DFT results

Within DFT-HSE06, the hafnium aluminum phosphide Hf₄AlP (I422) (remark: doubtful: it includes the strain energy of another functional's geometry) is found to have a ΔHf of -0.8 eV per atom.

Within DFT-r2SCAN, the magnesium zirconium oxide MgZr₂O₅ (Cmcm) is found to have a ΔHf of -3.5 eV per atom.